DFT results

When HZO (Pmmn) (ε_[100] = -0.8%, uniaxial) is calculated with GGA-PBEsol, the strain energy per atom is 0.580 meV per atom and the axial stress under uniaxial loading (tensile positive) is -1.980 GPa.